DFT results

Crystal & Symmetry & Method & Formation enthalpy [eV atom⁻¹] \\
\hline
Co1 S8 Zr4 & Pm & r²SCAN & -1.64 \\